{"compound": "CSiO4", "space_group": "P21", "system": "Al substituting for C, 1 in 4", "method": "SCAN", "net spin magnetisation per cell [μ_B]": 1, "largest single-site spin moment (m_max) [μ_B]": 0.211}
{"compound": "NaAlPH", "space_group": "P63mc", "system": "neutral Cu interstitial, 72-atom cell", "method": "DD-r2SCANH", "remark": "doubtful", "net spin magnetisation per cell [μ_B]": 1}
{"compound": "ordered GaSe0.25S0.75", "space_group": "P-6m2", "system": "Pb on the Ga site (site 4 of 4), substitution level 1/24", "method": "r2SCAN+D3(BJ)", "net spin magnetisation per cell [μ_B]": 1, "largest single-site spin moment (m_max) [μ_B]": 0.132}
{"compound": "ilmenite-type MnNaCl3", "system": "Al on the Mn site, substitution level 1/6", "method": "DFT (PBEsol)", "net spin magnetisation per cell [μ_B]": 24, "largest single-site spin moment (m_max) [μ_B]": 4.362}
{"compound": "VZnLa2O6", "space_group": "R-3", "system": "In on the Zn site, substitution level 1/4", "method": "r2SCAN meta-GGA", "net spin magnetisation per cell [μ_B]": 5, "largest single-site spin moment (m_max) [μ_B]": 1.046}
{"compound": "CuGaSiO4", "space_group": "I212121", "system": "neutral Cu vacancy, 28-atom cell", "method": "DFT (PBEsol)", "net spin magnetisation per cell [μ_B]": 1, "largest single-site spin moment (m_max) [μ_B]": 0.282}
{"compound": "HgRb2C4N4", "space_group": "I4_1/amd", "system": "neutral C on the N site, periodic cell with 44 atoms", "method": "r2SCAN meta-GGA", "net spin magnetisation per cell [μ_B]": 1, "largest single-site spin moment (m_max) [μ_B]": 0.201}
{"compound": "Rb4IrO4", "space_group": "C2/m", "system": "neutral Ir vacancy, 36-atom cell", "method": "r2SCAN+rVV10", "net spin magnetisation per cell [μ_B]": 11, "largest single-site spin moment (m_max) [μ_B]": 1.175}